Computed values

germanium-doped AlSb (F-43m) with a dopant concentration of 2.7×10²⁰ atoms/cm³ (1.56% of the aluminum replaced), periodic array of neutral dopants, at the undoped r2SCAN+rVV10 lattice, no spin-orbit coupling; DFT-r2SCAN (remark: not checked against measurements); computed mean energy of the in-gap impurity band above the valence band maximum 1.14 eV; computed E_bottom(in-gap impurity band) − EV 0.84 eV; computed E_top − E_VBM for the impurity band in the gap 1.23 eV; degree of filling of the impurity band in the forbidden gap 51 %; dopant (Ge) contribution to the in-gap defect band 20 %; weight of the in-gap impurity band on the neighbors of Ge 49 %
AlN (P63mc) with Y on 2.78% of the Al sites (1.3×10²¹ cm⁻³), periodic array of neutral dopants, at the undoped r2SCAN lattice, no spin-orbit coupling; TASK on r2SCAN geometries (remark: not checked against measurements); computed mean energy of the in-gap impurity band above the valence band maximum 0.11 eV; computed E_bottom(in-gap impurity band) − EV 0.00 eV; computed E_top − E_VBM for the impurity band in the gap 0.16 eV; degree of filling of the impurity band in the forbidden gap 100 %; dopant (Y) contribution to the in-gap defect band 21 %; weight of the in-gap impurity band on the neighbors of Y 44 %
2H-WSe2 (P63/mmc) with Re on 12.5% of the W sites (2.0×10²¹ cm⁻³), bulk layered crystal, periodic array of neutral dopants, at the undoped r2SCAN+rVV10 lattice, site symmetry mm2, no spin-orbit coupling; r2SCAN on r2SCAN+rVV10 geometries (remark: not checked against measurements; another form is close in energy, and other methods may prefer it; its carriers are neither clearly free nor bound); computed mean energy of the in-gap impurity band above the valence band maximum 0.99 eV; computed E_bottom(in-gap impurity band) − EV 0.56 eV; computed E_top − E_VBM for the impurity band in the gap 1.44 eV; degree of filling of the impurity band in the forbidden gap 50 %; dopant (Re) contribution to the in-gap defect band 35 %; weight of the in-gap impurity band on the neighbors of Re 17 %